Calculated properties

At the PBEsol on HSE06 geometries level, an Al-for-Hf substitution adjacent to a W-for-Hf substitution in monoclinic hafnium oxide [No. 14] (charge -2, spin 3/2, about C1 symmetry, nucleus: W with 6 O at 2.02 to 2.23 Å, part of the defect and with the most spin) (remark: transition-metal guests' couplings missed their lab check; much of the isotropic part may be the PAW potential's error; the PAW potential made test molecules' isotropic parts too large; the orbital term is left out, and may be large; the isotropic part lacks core polarization) shows an isotropic ¹⁸³W hyperfine coupling a of -91.4 MHz.
According to DD-PBE0 on HSE06 geometries, a W-for-Hf substitution adjacent to an O-site vacancy in HfZrO$_4$ (HZO) [No. 7] (polar orthorhombic phase, Hf and Zr in alternate (001) planes, charge +3, spin 1/2, on the O site with 2 Hf and 2 Zr at a mean 2.19 Å, about C1 symmetry, nucleus: W with 6 O at 1.81 to 2.13 Å, part of the defect and with the most spin) (remark: transition-metal guests' couplings missed their lab check; much of the isotropic part may be the PAW potential's error; the PAW potential made test molecules' isotropic parts too large; the orbital term is left out, and may be large; the isotropic part lacks core polarization) has an isotropic ¹⁸³W hyperfine coupling a of -169 MHz.
At the HSE06 level, a W-for-In substitution in InGaZnO$_4$ (IGZO) [No. 10] (Ga and Zn ordered in rows, charge +1, spin 1, on the In site with 6 O at a mean 2.19 Å, about C2h symmetry, nucleus: W with 6 O at 2.02 to 2.13 Å, part of the defect and with the most spin) (remark: transition-metal guests' couplings missed their lab check; sensitive to the k-mesh; much of the isotropic part may be the PAW potential's error; the PAW potential made test molecules' isotropic parts too large; rough, as it's sensitive to the k-mesh; the orbital term is left out, and may be large; the isotropic part lacks core polarization; in a test radical the isotropic part was over 25% off the all-electron value) shows an isotropic ¹⁸³W hyperfine coupling a of -110 MHz.